Computed values

| Compound | System | Theory | Remark | Result |
|---|---|---|---|---|
| the gas-phase abstraction Ir(EtCp)(chd) + CH3 → Ir(cyclo[CH2CHCHCHCHCH])(EtCp) + CH4 | chd: 1,3-cyclohexadiene | ωB97X-D3(BJ) | - | internuclear separation of the reacting C–H bond in the first reactant 1.11 Å; MBO(C–H) for the reacting bond in the first reactant 0.93; Hirshfeld atomic charge on iridium in reactant 1 0.15 e; net atomic charge on the first reactant's reaction-site C from Hirshfeld population analysis -0.08 e |
| Zr-doped wurtzite GaN with Zr on 6.25% of cation sites and charge-compensating vacancies on 2.08% of cation sites | stress-free, Ga$_{44}$Zr$_{3}$N$_{48}$ SQS supercell, one configuration, monodomain | HSE06 | the same calculation in r2SCAN+rVV10 missed its lab check | piezoelectric strain coefficient d$_{33}$ 3.5 pm/V; piezoelectric strain coefficient d$_{31}$ -1.6 pm/V; piezoelectric strain coefficient d$_{15}$ -3.3 pm/V; thin-film piezoelectric coefficient d33,f along c, substrate-clamped 2.60 pm/V |